Computed values

HSE predicts that a Sc dopant on a Hf site paired with a Ta dopant on a Hf site (Sc_Hf–Ta_Hf) in HfZrO4 [Pc, no. 7] (polar orthorhombic phase, Hf and Zr in alternate (001) planes, charge +1, spin 1/2, about C1 symmetry, nucleus: Hf with 7 O at 2.04 to 2.25 Å, 2.25 Å from the atom with the most spin) has a site spin magnetisation (Voronoi-cell integration) of -0.012 electrons, an integrated p spin density inside the atomic PAW sphere of -0.001 electrons and an atomic d spin population ρd (PAW sphere) of -0.011 electrons. scalar-relativistic r2SCAN gives an isolated pair of neutral Os and Hg atoms (lowest electronic state found, the interaction energy over the bare nuclei's repulsion) (remark: not checked against measurements) a screening function φ(0.45 Å) of 0.0410, a screening function φ(0.5 Å) of 0.0316, a screening function φ(0.6 Å) of 0.0196, a screening function φ(0.7 Å) of 0.0127, a screening function φ(0.8 Å) of 0.00842 and a screening function φ(0.9 Å) of 0.00567. HISS predicts that a Ge dopant on a Si site paired with a Hf dopant on a Si site (Ge_Si–Hf_Si) in beta-Si3N4 (total spin moment of 0 μB in the 0 charge state and 1 μB in the -1 charge state) (remark: one charge is never the lowest (negative U); the pair isn't bound at some charges) has a ΔQ (0/-1) of 2.38 amu^½ Å and a largest atom displacement on changing charge state, 0/-1 of 0.14 Å. LAK with a full core hole on r2SCAN geometries gives an O atom (neighbours Ga at 1.84 Å (which has 4 O), Ga at 1.84 Å (4 O), Ga at 2.08 Å (5 O)) in amorphous InGaO_x (In/Ga = 1/5) (defect-free, melt-quenched sample 8, broadened by 1 eV, energy scale aligned to the experimental peak of ZnO) (remark: such values missed their lab check; a learned potential made the glass) an E_onset (O K-edge, σ = 0.25 Mb) of 532.69 eV, a center of gravity of the O K-edge absorption from 528 to 548 eV of 538.70 eV, an O K-edge XANES peak energy (peak 1 of 3) of 534.6 eV, an O K-edge XAS peak position (peak 2 of 3) of 538.0 eV and a hν at O K-edge XAS peak 3 of 3 of 545.2 eV. r2SCAN+rVV10 gives I-substituted H/4H-SiC(000-1) (one H atop each outermost C, 3.1 H per nm² replaced) (surface area of 0.98 nm² per cell) (remark: on the hexagonally stacked one of this polytype's two terraces; this method missed its lab check on level shifts) a shift of the vacuum level from the unmodified surface, relative to the potential deep in the slab of 1.08 eV. r2SCAN+rVV10 on rev-vdW-DF2 geometries predicts that an ordered monolayer of the carboxylic acid C7H5F9O2 (R-COOH → RCOO* + ½ H2, R = 1H,1H,2H,2H-perfluorohexyl) on clean Ag(111) (surface density 3.47 molecules per nm², 1 in each cell) (remark: this kind of calculation missed its lab check; such changes were mostly too negative) has a WF shift vs. uncoated substrate of 1.47 eV. r2SCAN on HSE06 geometries gives a Cl dopant on an O site paired with an Y dopant on an Al site (Cl_O–Y_Al) in alpha-Al2O3 (charge 0, spin 1/2, about C1 symmetry, nucleus: Al with 6 O at 1.83 to 2.02 Å, 2.89 Å from the atom with the most spin) (remark: this charge is never the stable one) a site spin magnetisation (Voronoi-cell integration) of 0.008 electrons. DD-r2SCAN gives P on O's site in beta-Ga2O3 [C2/m] (on the O site with 4 Ga neighbours at a mean 2.01 Å, net spin 1 μB at charge +4 and 0 μB at charge +3) (remark: it has rearranged away from the named sites; one charge is never the lowest (negative U); the same atoms are lower as another defect; an unsure charge correction) a ΔQ (+4/+3) of 7.10 amu^½ Å and a largest atom displacement on changing charge state, +4/+3 of 0.77 Å.